Calculated properties

With DFT (r2SCAN), we obtain for an O atom (bonded to 1 In, 1 Ga and 2 Zn; 2.93 Å from the defect) at an O vacancy holding one H (charge +1; as H on metal; the missing O was bonded to 2 In, 1 Ga and 1 Zn; nearest metals Ga at 1.6 Å, Zn at 2.0 Å, In at 2.2 Å, In at 2.6 Å and Zn at 3.3 Å) in amorphous InGaZnO4 (cooled at 3 K/ps) (remark: not checked against measurements; a learned potential made the glass; without the cell's charged background, about 0.2 eV higher per unit of positive charge; with the core hole its sign may differ) an initial-state contribution to the O 1s binding energy shift from the average over O atoms in the defect-free film of 0.27 eV and an initial-state contribution to the O 1s binding energy shift, referenced to the same atom with no defect present of 0.29 eV.